Computed values

Task: estimate the HSE06 result for SrSiO3 (space group R3m) (same cell size and shape as SrCO3).
Answer: calculated band gap 3.9 eV

Q: What does vdW-DF give for BaAgCuSi (space group R3m)?
A: The E_form is -0.2 eV per atom.